First-principles data

| crystal | space group | theory | RI (λ = 589 nm, ⊥ ab plane) | refractive index along the b axis at 589 nm | n (E ∥ a, λ = 589 nm) |
|---|---|---|---|---|---|
| C₂₆H₃₆N₂O₁₀Zn | C2, #5 | r2SCAN+rVV10 shifted to the HSE06 gap | 1.54 | 1.72 | 1.76 |